First-principles data

Q: What does r2SCAN give for a Zn atom (bonded to 4 O and 1 H; to 5 O without the defect; 1.93 Å from the defect) at an O vacancy holding one H (charge -1; as H on metal; the missing O was bonded to 2 In and 2 Zn; nearest metals In at 2.0 Å, Zn at 2.0 Å, In at 2.5 Å, Zn at 2.8 Å and Ga at 3.6 Å) in amorphous InGaZnO4 (a-InGaZnO4) (remark: not checked against measurements; a learned potential made the glass; it may ionize in a larger cell; metals trap two of the electrons, and in HSE06 such forms are almost never as stable as charge +1; without the cell's charged background, about 0.2 eV higher per unit of positive charge; with the core hole its sign may differ)?
A: The initial-state Zn 1s binding-energy shift (relative to its element's mean in the defect-free film) is 0.62 eV and the initial-state Zn 1s binding-energy shift (relative to the same atom without the defect) is 0.69 eV.